DFT results

formula  case  theory  remark  adiabatic electron affinity [eV]
gaseous SiF(SMe)  name: fluoro(methanethiolato)silicon  ωB97M-V//ωB97X-D3(BJ)  not checked against measurements  0.44
gaseous Zr  name: zirconium atom  ωB97M-V//ωB97X-D3(BJ)  not checked against measurements; an atom's spin-orbit lowering may be too small  0.29